Computed values

crystal, system, functional, remark, result
CH3CCHC(CH)O adsorbed on Mo(321), -, rev-vdW-DF2, -, closest C(ads)–Mo(surf) contact 2.16 Å; closest H(ads)–Mo(surf) contact 2.05 Å; closest O(ads)–Mo(surf) contact 2.17 Å; maximum C-H bond length within the adsorbate 1.15 Å; length of the longest C-C bond within the adsorbed species 1.53 Å; internal C-O bond length of the adsorbate 1.39 Å
sphalerite ZnTe, interstitial hydrogen atom (H_i), HSE06, -, "d_min(H–Te), q = +1 1.69 Å; d_min(H–Zn), q = -1 1.70 Å"
polar orthorhombic (Pca21) HfO2 with Sn on 12.5% of the cation sites, "stress-free, one quasi-random Hf28Sn4O64 cell", r2SCAN+rVV10, not checked against measurements, lattice constant a 5.241 Å; b-axis lattice parameter 5.013 Å; lattice parameter c 5.049 Å
"fluorinated monoclinic HfO2(-111), with 18.3 F per nm²", "reaction Hf* + 4 F* + 2 Zn(C2H5)2(g) → Hf vacancy + HfF2(C2H5)2(g) + 2 ZnF(C2H5)(g) at a top Hf atom (originally bonded to already come out onto the surface, 6.3 Å from its site, and has 6 F), in a rebuilt form of the surface, 1.31 nm² cell", HSE06-D3(BJ)//r2SCAN+rVV10, "r2SCAN+rVV10 missed its lab check on which materials etch; the surface has many rebuilt forms, and lower ones may exist; the surface is metastable, as it has a lower form", overall reaction energy per removed atom 4.83 eV